Simulation summary

HSE06 on r2SCAN geometries predicts that a Zn atom (bonded to 4 O; 3.40 Å from the defect) at an O vacancy (charge 0; the missing O was bonded to 2 Ga and 1 Zn; nearest metals Ga at 1.6 Å, Ga at 1.8 Å, Zn at 2.5 Å, Zn at 3.0 Å and Zn at 3.4 Å) in amorphous ternary oxide containing gallium and zinc in a mole ratio of 1 to 5 (remark: such values missed their lab check; a learned potential made the glass) has a quadrupole coupling C_Q of ⁶⁷Zn of 26.3 MHz.

LAK on r2SCAN geometries predicts that a Zn atom (bonded to 4 O; 2.15 Å from the defect) at an O vacancy (charge +2; the missing O was bonded to 5 Zn; nearest metals Zn at 2.0 Å, Zn at 2.1 Å, Zn at 2.1 Å, Zn at 2.5 Å and Zn at 2.5 Å) in amorphous ternary oxide containing indium and zinc in a mole ratio of 1 to 2 (remark: such values missed their lab check; a learned potential made the glass; includes a lasting rearrangement of the glass) has a quadrupole coupling C_Q of ⁶⁷Zn of 23.2 MHz.

r²SCAN gives a Zn atom (bonded to 4 O; 2.25 Å from the defect) at interstitial H (charge +1; as a hydroxyl; nearest metals Zn at 2.2 Å, Zn at 2.3 Å, Zn at 2.4 Å, Zn at 2.5 Å and Zn at 2.6 Å) in amorphous ternary oxide containing indium and zinc in a mole ratio of 1 to 5 (remark: such values missed their lab check; a learned potential made the glass) a quadrupole coupling C_Q of ⁶⁷Zn of 16.0 MHz and a field-gradient asymmetry η of 0.77.

HSE06 on r2SCAN geometries gives a Zn atom (bonded to 4 O; 3.77 Å from the defect) at interstitial H (charge +1; as a hydroxyl; nearest metals Zn at 2.3 Å, Zn at 2.4 Å, Ga at 2.5 Å, Zn at 2.8 Å and Zn at 3.0 Å) in amorphous ternary oxide containing gallium and zinc in a mole ratio of 1 to 2 (remark: such values missed their lab check; a learned potential made the glass) a quadrupole coupling C_Q of ⁶⁷Zn of 22.1 MHz.